According to HISS, an O vacancy with added H near the interface of amorphous Al2O3 on β-Ga2O3(-201) (6.0 Å into the β-Ga2O3 from interface 1) (remark: one site in one model; a metastable level in HSE06; the passivant doesn't stay bonded at the defect; the same calculation in HSE06 missed its lab check) has a transition level above valence band of β-Ga2O3 (+2/+1) of 1.91 eV.
According to HISS, a missing O atom near the interface of noncrystalline SiO₂ with the β-Ga₂O₃(2̄01) surface (1.2 Å into the β-Ga2O3 from interface 2, at a site bonded to 3 Ga + 1 Si) (remark: one site in one model; not converged with the cell's size; the same calculation in HSE06 missed its lab check) has a transition level above valence band of β-Ga2O3 (+2/0) of 4.06 eV.